crystal & system & method & remark & result \\
\hline
the reaction CH3C(CH3)OH* → CH3C(CH2)OH* + H* on Rh(111) & - & optB88-vdW//rev-vdW-DF2 & the same calculation in rev-vdW-DF2 missed its lab check & energy barrier for the surface reaction from the adsorbed initial state 0.63 eV \\
the reaction RuO(OH)* → RuO* + OH* on Ru(0001) & - & r2SCAN+rVV10//rev-vdW-DF2 & the same calculation in rev-vdW-DF2 missed its lab check & energy barrier for the surface reaction from the adsorbed initial state 0.72 eV \\
reaction Mo(N(CH3)2)4* → Mo(N(CH3)2)3* + N(CH3)2* on Mo(110) precovered with 4.6 NH per nm² & supercell area of 1.75 nm² & rev-vdW-DF2 & this method missed its lab check on clean surfaces' barriers & energy barrier for the surface reaction from the adsorbed initial state 0.02 eV; transition-state energy referenced to the vapour-phase reactant -2.89 eV; ΔETS relative to the clean surface (gas-phase reference for both) 1.06 eV \\